Simulation summary

Ta2Ti3C5 (R-3m), neutral Ti vacancy (site 2 of 2), 40-atom cell
functional: HSE06 hybrid DFT
DOS near E_F (about ±0.4 eV): 0.196 states/eV per atom